First-principles data

formula & symmetry & case & theory & remark & highest phonon wavenumber at q = 0 (without LO–TO splitting) [1/cm] \\
\hline
BaTa2O6 & P-31m & -1.5% biaxial strain in the (11-20) plane & r²SCAN & without LO-TO splitting & 779 \\
Rb2PdF2Cl2 & Pmm2 & - & r²SCAN & without LO-TO splitting & 452 \\
VTi₂SiC₄ & P3m1, #156 & -1% [11-20] uniaxial strain & r²SCAN & without LO-TO splitting & 791 \\
CuGaSn & F-43m & - & PET-OMAD-S (machine-learned potential) & without LO-TO splitting & 163 \\
CoIn & Pm-3m & - & MACE-MPA-0 (machine-learned potential) & without LO-TO splitting & 181 \\
SrPtSi₃ & I4mm, #107 & at 5 gigapascals & r²SCAN & without LO-TO splitting & 392 \\
Ba₂Ga₂TaNbO₁₀ & P-1, #2 & - & r²SCAN & without LO-TO splitting & 879 \\
TaMo3N4 & P-3m1 & - & PBEsol & without LO-TO splitting & 611 \\
ZrSeS4 & P2/m & - & r²SCAN+D3(BJ) & without LO-TO splitting & 338 \\
Zn₅SSe₂Te₂ & R3m, #160 & - & PET-OMAD-S (machine-learned potential) & without LO-TO splitting & 218 \\
CdZn3Te4 & P-43m & on the lattice of PbZn3Te4 & r²SCAN & without LO-TO splitting & 153 \\
Li₆PO₅F & F-43m, #216 & - & PBEsol & without LO-TO splitting & 1029 \\
PtAl4 & R-3m & - & PBEsol & without LO-TO splitting & 364 \\
CaLaCoNi & Amm2 & - & PET-OMat-S (machine-learned potential) & without LO-TO splitting & 228 \\
HfGaAl₂ & P4/mmm, #123 & - & PBEsol & without LO-TO splitting & 312 \\
YSH & P6₃/mmc, #194 & - & PET-OMat-S (machine-learned potential) & without LO-TO splitting & 1166 \\